Simulation summary

Within HSE06, RbHI2 in I4/mcm is found to have a Hill shear modulus of 4.34 GPa, an E_Hill of 11.08 GPa, a C11 of 15.90 GPa, a C12 of 8.45 GPa, a C13 of 4.40 GPa and a C33 of 10.76 GPa.

Zr5Sc3Fe2Co6 in C2 was studied in GAM, where its density of states within about 0.4 eV of the Fermi energy equals 0.848 states/eV per atom, its spin polarisation in the vicinity of the Fermi level equals -10.41 % and its maximum local spin moment equals 1.421 μB.

LaPtPdAl2(100) surface in P4/nmm (8.7 Å film) was studied in optB88-vdW, where its calculated bandgap equals 0.0 eV.

Within HSE06, the (100) surface of InGa3AlP5 in Imm2 (5.9 Å film) (remark: doubtful: it includes the strain energy of another functional's geometry) is found to have a specific surface energy of 0.9 J m-2.

Mo substituting for V (next to 8 V) in V7Co in Im-3m (1 in 28) was studied in PET-OMat-S (machine-learned potential), where its energy of substitution equals -0.1 eV.

Within r²SCAN, TiVO4 in P-1 is found to have a maximum local spin moment of 0.767 μB.

Within r2SCAN+rVV10, a neutral O monovacancy (VO) in RaMnTeO6 in P312 (27-atom cell) is found to have a calculated maximum bandgap in the neighbourhood of the Fermi energy of 0.994 eV and a calculated E_gap (HOMO-LUMO) of 0.994 eV.

A neutral C interstitial (C_i) in MgRh2Al in Fm-3m (32-atom cell, from the pure elements) was studied in r²SCAN, where its E_form equals 2.9 eV.

Within PET-OMat-S (machine-learned potential), a neutral Ti-on-Al antisite in TiWMoAl in F-43m (32-atom cell, from the pure elements) is found to have an E_form of -0.1 eV.

Within optPBE-vdW, TaMn(110) surface in Pm-3m (8.6 Å film) is found to have a density of states within about 0.2 eV of the Fermi energy of 0.817 states/eV per atom, a spin polarisation in the vicinity of the Fermi level of -24.66 % and a maximum local spin moment of 1.491 μB.

MgCdS2(11-20) surface in R3m (8.1 Å film) was studied in HISS, where its E_vac − E_VBM equals 7.2 eV.

Within HSE06, As substituting for Si in Mg2SiO4 in P-3m1 (1 in 6) is found to have an energy of substitution of 6.8 eV.

Within SG4, a neutral B interstitial in YZr3Al8 in R3m (36-atom cell, from the pure elements) (remark: doubtful: it includes the strain energy of another functional's geometry) is found to have an E_form of 1.9 eV.

Within r²SCAN, perovskite NaCoF3 (remark: not the ground state) is found to have a maximum local spin moment of 2.703 μB. Experimentally, it has an ordered moment of 3.4 μB (for Co, 4.2 K).

Within GGA-PBEsol, AlBi2Se4 in Pbam is found to have a volume per atom of 25 Å³/atom.

Within LDA, In substituting for Ge in Sr3Ga3Ge2TaO14 in P321 (1 in 4) is found to have a calculated maximum bandgap in the neighbourhood of the Fermi energy of 3.266 eV and a calculated E_gap (HOMO-LUMO) of 0.000 eV.

Within TASK, Ca2SCl2 in R-3m is found to have a conduction-band effective mass of 0.91 m_e.

Within GGA-PBEsol, a neutral native Ca interstitial (Ca_i) in Ca3La2 in R-3m (35-atom cell) is found to have a density of states within about 0.4 eV of the Fermi energy of 1.377 states/eV per atom.

Within LDA, an ultrathin sheet of CaSn2O3 in Pnma (1 layer) is found to have a cleaving energy of 0.3 J m-2.

An Au-for-Pt substitution (AuPt) in Ti6PtSn in Pm-3 (1 in 4) was studied in GGA-PBEsol, where its energy of substitution equals 0.9 eV.

Neutral antisite Sc on the Al sublattice (ScAl) (site 1 of 2) in Sc2InAl2N5 in Imm2 (50-atom cell, from the pure elements) was studied in TM (remark: doubtful: it includes the strain energy of another functional's geometry), where its E_form equals -1.2 eV.

A Co-for-Te substitution (CoTe) in gamma-tellurium dioxide (1 in 8) was studied in r²SCAN (remark: doubtful), where its calculated maximum bandgap in the neighbourhood of the Fermi energy equals 1.120 eV. In the lab, undoped TeO2 (α, P41212) shows an optical gap of 3.75 eV.

MoCr(110) surface in Fd-3m (8.5 Å film) was studied in HSE06 (remark: doubtful), where its E_vac − E_F equals 4.7 eV.

Within GGA-PBEsol, the (10-11) surface of Mn3Sb2 in R-3m (9.0 Å film) (remark: doubtful: the cells may be in different spin or electronic states, so their differences needn't come from the stated change) is found to have a total magnetic moment per atom of 1.3 μ_B/atom.